crystal; space group; theory; remark; hole effective mass mh* harmonically averaged over directions [m_e]
P2O5; Fdd2; r2SCAN; doubtful; 4.921